Simulation summary

- orthorhombic Sr2IrRhZn4 (space group Amm2, no. 38), +3.38% shear strain between [001] and [100]: GGA-PBEsol calculated bandgap 0.00 eV
- CrB-type VB: HSE calculated bandgap 0.00 eV [experimental value: band gap = 0 eV (metallic, no gap)]
- orthorhombic Cs2ZnSi (space group Cmcm, no. 63): LDA calculated bandgap 0.45 eV
- HfTiZr4Ga4 (space group P4/m): HISS calculated bandgap 0.00 eV
- orthorhombic BaSc4O7 (space group Pmmn, no. 59): SG4 calculated bandgap 4.04 eV
- cubic perovskite RbMgF3 (space group Pm-3m): HSE calculated bandgap 9.64 eV
- tetragonal NdPd2Ge2 (space group I4/mmm, no. 139): PBEsol+DMFT (remark: 4f levels left out) calculated bandgap 0.00 eV
- orthorhombic La2YBiTe2 (space group Imm2, no. 44), +2.4% uniaxial strain along [001], other dimensions held: HSE12 calculated bandgap 0.00 eV
- rhombohedral K2MnGeF6 (space group R-3, no. 148), -1% biaxial strain in the (0001) plane: HSE calculated bandgap 4.20 eV
- cubic NbNi2 (space group Fd-3m, no. 227): MN15-L calculated bandgap 0.00 eV
- cubic Hf4BO3 (space group Pm-3m, no. 221), on the lattice of Hf4BN3: r²SCAN calculated bandgap 0.00 eV
- V3Mo2Cr4 (space group P-3m1), at 5 GPa: r²SCAN calculated bandgap 0.00 eV
- cubic Fe2MnNi (space group Fm-3m, no. 225): MS-PBEl calculated bandgap 0.00 eV
- trigonal SrPb2Te3 (space group P-3m1, no. 164), on the lattice of SrCa2Te3: WC calculated bandgap 1.02 eV
- orthorhombic Pb2CdSnTe4 (space group Fmmm, no. 69): HSE calculated bandgap 0.17 eV
- tetragonal AuNi2VS4 (space group P-42m, no. 111): HSE (remark: doubtful) calculated bandgap 0.76 eV